First-principles data

| Crystal | Space group | Case | Theory | Remark | CBM depth below vacuum [eV] |
|---|---|---|---|---|---|
| Ga3In5Te4Se4 | Cm | free-standing 2D crystal, 2-layer-thick film | HSE12s | doubtful | 4.1 |